DFT results

DFT-HSE06 run on Na2MgGeO4 (Pc) finished: calculated minimum vertical gap between the valence and conduction bands = 5.27 eV
DFT-HSE06 run on KZnAs (P63/mmc) finished: magnetization M = 0.00 Bohr magnetons per atom
DFT-r2SCAN run on half-Heusler ZrIrAs (F-43m) finished: crystallographic density Dx = 10.38 g/cm3, energy above the lowest-energy combination of other phases = -47 meV atom⁻¹, E_coh = 6.28 eV per atom
DFT-r2SCAN run on ZnS2O6F2 (R-3) finished: volume per atom = 13.9 Å3/atom
DFT-r2SCAN run on (114)-oriented TiMn2Al5 surface (I4/mmm) finished: ΔE_H* (r2SCAN) = -0.62 eV, ΔE_S* (r2SCAN) = -1.98 eV, r2SCAN adsorption energy of H relative to that of S = 1.36 eV
DFT-r2SCAN run on ThMg2Si2 (P4/mmm) finished: crystallographic density Dx = 5.41 g/cm3, energy above the lowest-energy combination of other phases = -19 meV atom⁻¹, E_coh = 4.19 eV per atom, DOS at EF = 0.36 per eV per atom
DFT-r2SCAN run on (110)-oriented ZnAl2GeN4 surface (I-42m) finished: E_surf = 2.26 J m-2
r2SCAN+rVV10 run on (110)-oriented InSn2As surface (I-42d) finished: work function Φ = 4.13 eV
DFT-PBEsol run on (10-12)-oriented Sc5Pb3 surface (P63/mcm) finished: work function Φ = 3.85 eV
DFT-r2SCAN run on La2Pd7Al12 (P-6) finished: crystallographic density Dx = 6.19 g/cm3, energy above the lowest-energy combination of other phases = 14 meV atom⁻¹, E_coh = 4.61 eV per atom, DOS at EF = 0.25 per eV per atom
DD-r2SCANH with spin-orbit coupling run on α-GaO(OH) (Pnma) finished: lowest direct band-to-band transition energy minus band gap in DD-r2SCANH = 0.00 eV
r2SCAN+rVV10 run on (001)-oriented Ba8Bi4O3 surface (I4/mmm) finished: E_surf = 0.33 J m-2
r2SCAN+rVV10 run on Pb3As2 (R-3m) finished: modulus of rigidity (G) = 23 GPa, tensile modulus = 58 GPa
DFT-PBEsol run on (100)-oriented Y12Cu5In surface (Immm) finished: work function Φ = 3.01 eV
r2SCAN+rVV10 run on C4O2S4 (P21/c) finished: E_f = -0.15 eV per atom
the study of adsorption in BEEF-vdW (on RPBE's structures) run on (111)-oriented TiTa3B4 surface (Pmm2), slab: large finished: σ_BEEF-vdW(ΔE_ads(O)) = 0.24 eV
DFT-r2SCAN run on MgBeSe2 (Pna21), (110) surface finished: E_surf = 0.43 J m-2
DFT (LDA) run on Y2Ni3Rh (R-3m), compare: elements finished: volume in the local-density approximation = 14.86 Å3/atom, E_form calculated within the LDA = -0.555 eV per atom
r2SCAN+rVV10 run on (0001)-oriented Bi3Sb surface (R3m) finished: E_surf = 0.32 J m-2
DFT-r2SCAN run on Zr15MoO32 (P1) finished: modulus of rigidity (G) = 93 GPa, tensile modulus = 240 GPa
DFT-r2SCAN run on (110)-oriented LiAl12 surface (I4/mmm) finished: E_surf = 0.80 J m-2
r2SCAN+rVV10 run on Y3Sb2Te (Immm) finished: bulk modulus K = 67 GPa
DFT-r2SCAN run on (111)-oriented Ca2Ir2O7 surface (Fd-3m) finished: ΔE_H* (r2SCAN) = -3.066 eV, E_ads of CO (r2SCAN) = -3.84 eV, ΔE(H*) − ΔE(CO*) computed with r2SCAN = 0.77 eV
HSE06+D3 run on Ga3SiCN3 (Pm) finished: volume per atom = 10.8 Å3/atom